Computed values

| Crystal | System | Functional | Remark | E_m of the substitutional P–Rh vacancy pair along [-101] [eV] | E_m of the substitutional P–Rh vacancy pair along [1-21] [eV] |
|---|---|---|---|---|---|
| diffusive transport of phosphorus along the Rh(111)/TiN(111) coincidence interface (TiN terminated by N) | matched at 16:13 surface cells, rotated by 13.9°, TiN strained by -0.4% and -0.4% | r2SCAN meta-GGA | this method missed its lab check; an idealized interface | 1.13 | 1.13 |